Task: estimate the r²SCAN+rVV10 result for C4N2S2BrCl in Pnma.
Answer: effective mass of electrons 5.90 m_e

Task: estimate the r²SCAN+rVV10 result for C₁₄H₁₂N₂NiO₂ in P2₁/c, No. 14.
Answer: effective mass of electrons 3.60 m_e

Q: What does r²SCAN+U give for HgMnO3 in P-1?
A: The effective mass of electrons is 0.94 m_e.

Q: What does r²SCAN give for KRhO₂ in P6₃/mmc, No. 194?
A: The effective mass of electrons is 1.60 m_e.